| Compound | Space group | Theory | ΔEf [eV per atom] |
|---|---|---|---|
| BaIr2B2 | Fddd | r2SCAN | -0.60 |